Computed values

Compound, Space group, Theory, Remark, Energy of mixing from Co3Ni and Co3Pd in the P-6m2 structure [meV/atom]
orthorhombic Co6NiPd, "Pmm2, orthorhombic", r²SCAN, doubtful: it includes the strain energy of another functional's geometry, 3.029